At the RPBE//rev-vdW-DF2 level, the dissociation of adsorbed CH₃ into adsorbed CH₂ and H on Rh(111) with 6.0 preadsorbed CH₃ per nm² (in-plane cell area 1.01 nm²) (remark: the search may have missed a lower arrangement of the layer) shows a reaction barrier measured from the adsorbed reactant of 0.23 eV, a transition-state energy relative to the separately adsorbed products of 0.50 eV and a difference in gas-referenced transition-state energy between the covered and clean surfaces (covered − clean) of 0.06 eV.
According to HSE06 on r2SCAN geometries, an O atom (bonded to 1 In and 3 Zn at 1.91 to 2.22 Å) in In-Ga-Zn oxide (amorphous, 1:3:6 metal atomic ratio) (quenched structure 1, no defects) (remark: such values missed their lab check; a learned potential made the glass) has a ¹⁷O quadrupole coupling C_Q (eQV_zz/h) of -3.66 MHz.
According to DD-r2SCAN, a gallium-site vacancy in β-Ga₂O₃ (at the Ga site with 4 O neighbors (average distance 1.84 Å), spin moment 2 μB in the +1 charge state and 1 μB in the 0 charge state) (remark: the same atoms are lower as another defect; one charge is never the lowest (negative U); from an extrapolated curve; such barriers missed their lab check, and real ones can be far lower) has a ΔE_b for electron capture, q = +1 (classical, from potential energy curves along the configuration coordinate) of 0.54 eV.
According to transition-state theory on r2SCAN+rVV10, the reaction MoCl5 → MoCl4* + Cl* at a full inhibitor layer of butylphosphonic acid (bound by BuPO3H2 → PC4H10O3* + ½ H2; 5.9 per nm²) on bare Mo(110) (1.54 nm² cell, gas at 10 Pa) (remark: not checked against measurements; each molecule is taken to wait as the bound ion; from a constrained structure, not a true saddle; the adsorbed precursor is ionized, so this holds only at about one per cell; with estimated vibrations) has a log10 of the first-order pre-exponential factor for reaction of the adsorbed species in s⁻¹ at 400 °C of 12.0 and a decadic logarithm of the rate coefficient in s⁻¹ for reaction out of the adsorbed state at 400 °C of -44.4.
According to RPBE//r2SCAN+rVV10, the etch step (*N)2(*NH)Si(NH2) + H2O(g) → (*N)2Si(NH2)(OH) + *NH2 (H2O breaking the Si-N back bond (to *NH)) on a-Si₃N₄ with 4.3 NH₂/nm² and 4.3 NH/nm² (initial d(Si-N) = 1.71, 1.71, 1.81, 1.85 Å at the reacting Si, 1.71 Å bond broken, cell area 1.16 nm²) (remark: not checked against measurements; one patch of a glass that a learned potential made; one site of one small amorphous model; the surface is metastable, as it has a lower form) has an adsorption energy of the pre-reaction complex (negative if exothermic) of -0.23 eV and a ΔE_r for the best of the sites examined (separated reactants to product) of 2.40 eV.
According to r2SCAN meta-GGA, an O atom (bonded to 1 In and 2 Ga; 3.19 Å from the defect) at an O vacancy holding one H (charge +1; as H on metal; the missing O was bonded to 3 In and 1 Zn; nearest metals Zn at 1.9 Å, In at 2.0 Å, In at 2.4 Å, In at 2.4 Å and Ga at 3.5 Å) in amorphous InGaZnO4 (remark: such values missed their lab check; a learned potential made the glass) has a ¹⁷O quadrupole coupling C_Q (eQV_zz/h) of 5.55 MHz and an electric field gradient asymmetry parameter of 0.53.
At the transition-state theory on HSE06-D3(BJ)//r2SCAN+rVV10 level, the reaction H* + H* → H2(g) (recombinative desorption) at the two atoms of one dimer (Si-H and Ge-H) on otherwise clean Si₀.₅Ge₀.₅(001)-(2×1) coherently strained to Si (−2.0% strain) (A = 2.36 nm² per surface cell) (remark: r2SCAN+rVV10 missed its lab check on barriers; a higher saddle may lie on the way; one random arrangement of the alloy; other bonds change too; the reference surface relaxed to a lower form; the surface rearranged as it relaxed) shows a log10 of the rate coefficient for crossing the barrier, in s⁻¹, at 400 °C of -1.4, a log10 of the rate coefficient for crossing the barrier, in s⁻¹, at 600 °C of 2.1, a log10 of the rate coefficient for crossing the barrier, in s⁻¹, at 800 °C of 4.2 and a log10 of the rate coefficient for crossing the barrier, in s⁻¹, at 1000 °C of 5.7.
At the r2SCAN meta-GGA level, mode I cleavage on (210) in RuAl [Pm3̄m] (interlayer spacing 0.67 Å at the cut, Ru termination on one face and Al on the other) (remark: r2SCAN probably overstates the clean faces' magnetism) shows a rigid-body separation energy E_sep at a crack opening of 0.15 Å of 0.147 J/m², a rigid-body separation energy E_sep at a crack opening of 0.3 Å of 0.508 J/m², a rigid-body separation energy E_sep at a crack opening of 0.45 Å of 0.987 J/m², a rigid-body separation energy E_sep at a crack opening of 0.6 Å of 1.518 J/m², a rigid-body separation energy E_sep at a crack opening of 0.8 Å of 2.213 J/m² and a rigid-body separation energy E_sep at a crack opening of 1.05 Å of 3.017 J/m².
According to HSE06 hybrid DFT, a vacancy of Ge next to interstitial H in rutile GeO2 [P42/mnm] (in its lowest form at each charge) (remark: the supercell may bias an open shell's anisotropy; not checked against measurements) has a lowest principal value of the elastic dipole tensor for q = -2, E_F = E_VBM (positive = expansive) of 1.1 eV, a middle principal elastic dipole moment at charge -2, Fermi level at VBM (sign convention: positive expands the crystal) of 9.8 eV and an elastic dipole tensor, max. principal value (q = -2, E_F at VBM, > 0 for expansion) of 13.4 eV.
At the rev-vdW-DF2//r2SCAN+rVV10 level, dicarbonyl(cyclopentadienyl)(ethyl)ruthenium adsorbed on a full inhibitor layer of acetylacetone (enol) (bound by Hacac → C5H7O2* + ½ H2; 2.5 per nm²), less one molecule per cell, on bare Ru(0001) slab (A = 1.57 nm² per cell) (remark: not checked against measurements; it binds more strongly between the inhibitors) shows a non-dissociative adsorption energy (negative if bound) of -0.75 eV.
According to rev-vdW-DF2, one Rh atom on free-standing monolayer 1H-TaS2 with one Ta vacancy (where it lands) (remark: the same calculation in r2SCAN+rVV10 missed its lab check) has a perpendicular distance from the mid-plane of the sheet of 2.14 Å.
At the r2SCAN with HSE06 band edges level, selenium replacing oxygen in monoclinic ZrO₂ [P2₁/c] (Wyckoff position 4e, coordinated by 3 Zr and 1 O at an average distance of 2.21 Å) (remark: a further charge may be stable) shows a maximum stable charge state of 6 e.
At the r2SCAN on HSE06 geometries level, a nitrogen-on-aluminum antisite in wurtzite AlN [P6₃mc] (charge +3, spin 1/2, about Cs symmetry, nucleus: N with 4 Al at 1.86 to 1.91 Å, 2.9 Å from the atom with the most spin, mean of 2 alike) shows a ¹⁴N nuclear quadrupole coupling constant of -0.09 MHz and a net unpaired spin inside the atomic Voronoi polyhedron of 0.044 electrons.
According to LC-ωPBE-D3(BJ)/SMD//B3LYP-D4, the aqueous cleavage of the Si-Si bond of Si(BH3⁻)(SiH3)(OH)-SiH3 (a cluster model of silicon with boron) by OH⁻ (microsolvated by 3 extra waters, 1 mol/L etchant, associative route) (remark: this method missed its lab check; continuum solvation is poor at so high a charge) has a Gibbs free energy of the reactant complex relative to the separated reactants at 25 °C of 14.1 kJ/mol, an activation free energy from the separated reactants to the first transition state (Si–O bond formation) at 25 °C of 86.4 kJ/mol, a relative free energy ΔG of the adduct IM1 at 25 °C (separated reactants taken as zero) of 78.8 kJ/mol, a Gibbs energy of the 2nd intermediate with respect to the infinitely separated reactants at 25 °C (bond ruptured, new group attached to the centre) of 35.4 kJ/mol, a ΔG‡ for H transfer via TS3 measured from the separated reactants at 25 °C of 37.1 kJ/mol and a relative Gibbs energy of the post-reaction complex (25 °C, separated reactants as zero) of -62.0 kJ/mol.
At the r2SCAN+rVV10 level, GaN in the flat-layer P6_3/mmc-type hexagonal structure (planarity imposed), with Ca on 12.5% and Si on 12.5% of cation sites (0 GPa, Ga₃₆Ca₆Si₆N₄₈ quasirandom supercell, single configuration) shows an average effective coordination number of Ga of 3.8, an average bond length of Ga of 1.963 Å, an average effective coordination number of Si of 4.1, an average bond length of Si of 1.832 Å, an average effective coordination number of Ca of 4.7 and an average bond length of Ca of 2.263 Å.
According to transition-state theory on optB88-vdW//r2SCAN+rVV10, the reaction Ge-H* + SnCl4 → Ge-Cl* + SnHCl3 on Ge(100)-(2×1):H with one H per dimer atom (lateral cell area 1.28 nm², under 10 Pa of gas) (remark: r2SCAN+rVV10 missed its lab check on sticking probabilities) has an Arrhenius activation energy of the surface reaction starting from the adsorbed state at 250 °C of 0.68 eV, a decadic logarithm of the rate coefficient in s⁻¹ for reaction out of the adsorbed state at 250 °C of 5.8, a log10 of the reverse rate constant in s⁻¹ at 250 °C of 5.4 and a decadic logarithm of the reaction probability per incident molecule at 250 °C of -6.1.